Calculated properties

| Formula | Case | Functional | Result |
|---|---|---|---|
| gaseous Sc(vinyl)3 | - | PBE0-D3(BJ) | Sc-L bond length (L bound through C) 2.141 Å; IAO net atomic charge on the central scandium atom 1.23 e; q_Bader(Sc), central atom 1.88 e |
| the reactant complex of the gas-phase ligand exchange ScCp3 + Al(CH3)3 → Sc(CH3)Cp2 + Al(CH3)2Cp | singlet | ωB97X-D3(BJ) | Sc-C bond length (bond that breaks during the reaction) 2.54 Å; Mayer bond order of the reaction's scissile Sc–C bond 1.44; Al-C bond length (bond that breaks during the reaction) 1.96 Å; Mayer bond order of the reaction's scissile Al–C bond 1.06; scandium–carbon distance for the bond that the reaction forms 5.57 Å; Mayer bond index of the Sc-C bond that the reaction creates 0.00 |
| gas-phase protolysis ScCp3 + HCOOH → Sc(HCOO)Cp2 + CpH | - | ωB97X-D3(BJ) | length of the first reactant's scandium–carbon bond undergoing reaction 2.51 Å; Mayer bond index for the Sc-C bond that reacts in the first reactant 1.66; q(Sc) (Hirshfeld, reactant 1) 0.43 e; second reactant's reacting H–O bond length 0.97 Å; H–O Mayer bond order in the second reactant (reacting bond) 0.95 |
| the gas-phase ligand exchange ScCl3 + Zn(C2H5)2 → Sc(C2H5)Cl2 + Zn(C2H5)Cl | - | ωB97X-D3(BJ) | r(Sc–C) for the bond formed in the first product 2.11 Å; Mayer bond order (MBO) of the newly formed Sc–C bond in the first product 1.00; Hirshfeld atomic charge of scandium in product 1 0.61 e; length of the newly formed Zn–Cl bond in the second product 2.11 Å; MBO(Zn–Cl) for the new bond in the second product 1.02; Hirshfeld charge at the Zn center of the second product 0.50 e |